Simulation summary

crystal & case & theory & remark & energy of the transition state relative to the gas-phase reactant [eV] \\
\hline
Cl transfer from adsorbed SiH2Cl2 to the surface, leaving adsorbed SiH2Cl, on Si-terminated C54-TiSi2(111) already bearing 10.3 CH3 per square nanometer & periodic surface cell of 1.36 square nanometres & rev-vdW-DF2 & this method missed its lab check on clean surfaces' barriers; the layer has a lower arrangement that the search missed; the surface itself rearranges; the layer rearranges into a lower form than its reference; may include a further rebuilding of the surface; the barrier may be too low, as DFT didn't follow the whole path & 1.93 \\